Calculated properties

When a sheet of MnCrS2Br2 (fixed CoCrS2Br2 cell) is calculated with AM05, the computed bandgap is 0.00 eV.